When Ir2RhCu (space group Pmm2) (on the lattice of Ir2RhPt) is calculated with r²SCAN, the mean density of states in a window of roughly ±0.2 eV centred on EF is 1.079 states/eV per atom, the mean carrier speed at the Fermi energy is 3.344 10⁵ m/s, the direction-averaged ωp is 5.550 eV and the direction-averaged ρλ is 7.412 10⁻¹⁶ Ω m².
When SrAuIn2Ge (space group I4mm) is calculated with BEEF-vdW, the mean density of states in a window of roughly ±0.2 eV centred on EF is 0.280 states/eV per atom.
When Zr6GaAl (space group P-6m2, #187) is calculated with r²SCAN, the mean density of states in a window of roughly ±0.2 eV centred on EF is 0.798 states/eV per atom.
We ran SCAN on MoRh2 (space group Cmcm) (on the lattice of MoPd2) and found that its mean density of states in a window of roughly ±0.2 eV centred on EF is 0.886 states/eV per atom.